Computed values

r²SCAN+rVV10, averaged at 300 K gives AgBiW2O8 (silver bismuth tungstate) (space group C2/m, monoclinic) a mean hole effective mass mh* of 4.21 mₑ.

r²SCAN+rVV10 gives RbHoP2O7 (space group P21/c, monoclinic) a STH level depth of 2.47 eV and a stabilisation energy of the self-trapped hole relative to the delocalised hole of 0.979 eV.

r²SCAN predicts that GdNi2Al (space group Pmma, orthorhombic) (remark: the magnetic order is undecided) has a largest local moment of 7.04 μ_B, a μ0M of 0.00 T, a modulus of the electron spin polarization P(EF) of 0.00 % and a magnetic energy difference ΔE = E_other − EFM (lowest-energy other order) of -3 meV per magnetic atom.

r²SCAN predicts that a NaCaTa2O6(0 1 0) slab (space group Cmmm, orthorhombic) has a γ_surf of 1.23 J m-2.

r²SCAN+rVV10 gives cubic calcium hafnate a calculated E_gap of 4.30 eV.

r²SCAN gives Nb2CS MAX phase (space group P63/mmc) a degree of elongation of the equilibrium particle shape of 1, an equilibrium morphology flatness of 1.4, a relative area of the most exposed facet family in the Wulff construction of 38 %, an area-weighted mean surface energy from the Wulff construction of 1.38 J m-2, a 5 nm particle formation energy of -0.783 eV per atom and a sphericity (Wulff construction) of 0.90.

r²SCAN predicts that a BaSnP(1 1 0) slab (space group P4/nmm, tetragonal) has a vacuum work function of 3.35 eV.

r²SCAN predicts that ZrTaOs (space group P4/nmm, tetragonal) has a ΔHf of -0.39 eV per atom.

r²SCAN+rVV10 gives AgMgF3 (space group Pnma) a ΔHf of -2.82 eV per atom.

r²SCAN gives Li3Ag3Sn2 (space group R3m) a net magnetic moment μ of 0.00 μB per atom.

r²SCAN+rVV10 predicts that a Cu2FeSn3S8(02-21) slab (space group R-3m, rhombohedral) (spin polarisation off) (remark: may be polar) has a γ_surf of 0.74 J m-2.

HSE predicts that Bi15Sc16NbO48 (space group P1, triclinic) has a calculated E_gap of 1.64 eV.

r²SCAN gives Lu2ScNi9 (space group R3m, rhombohedral) a mean E_vac for a set of vacancies of 1.24 eV.

r²SCAN predicts that ScMnSi2 (space group Pbam, orthorhombic) has a net magnetic moment μ of 0.00 μB per atom.

r²SCAN+rVV10 predicts that Li2CdSnSe4 (space group I-42m) has a B0 of 37 GPa.

r²SCAN gives a neutral vacancy on the oxygen sublattice in double perovskite Ca2ScNbO6 (O-rich conditions) a ΔEf of 6.86 eV.

r²SCAN predicts that Ca26CuF54 (space group Immm, orthorhombic) has a density of 3.28 g/cm³, an energy relative to competing phases of 13 meV per atom and an atomisation energy per atom of 5.43 eV per atom.

r²SCAN predicts that YAg8 (space group I4/mmm, tetragonal) (slab: large) (remark: −1.25 eV on another face) has an adsorption energy of NH3 calculated with the r²SCAN functional of -0.48 eV.

r²SCAN gives a Gd3AlO(0 0 1) slab (space group P4/mbm, tetragonal) (remark: on the Gd2O side of (001), next to Gd) a r2SCAN transition-state energy for H2 dissociation of -0.05 eV and an energy of dissociatively adsorbed H2 with adjacent fragments, using the r²SCAN functional of -1.05 eV.

r²SCAN+DMFT at 600 K with a fixed double counting, paramagnetic gives orthorhombic MnCoSi (space group Pnma, orthorhombic) (double counting: fixed, kelvin: 600) a band gap of the paramagnetic state from DMFT of 0.0 eV, a largest long-time local moment (z component, paramagnetic DMFT) of 2.54 μ_B and a largest equal-time local moment ⟨m_z²⟩^(1/2) from dynamical mean-field theory (DMFT) of 2.98 μ_B.

r²SCAN, for its lowest face gives NdScGe (space group I4/mmm, tetragonal) an E_surf of 0.76 J m-2 and an electron work function of 2.41 eV.

r²SCAN+rVV10 predicts that Na2Mg3F8 (space group C2/m, monoclinic) has a density of 2.86 g/cm³, an energy relative to competing phases of 50 meV per atom and an atomisation energy per atom of 4.72 eV per atom.

HSE predicts that SrMn4O8 (space group C2/m) has a calculated E_gap of 2.60 eV.

HSE gives Lu2ZrO5 (space group Cmcm, orthorhombic) a net magnetic moment μ of 0.00 μB per atom.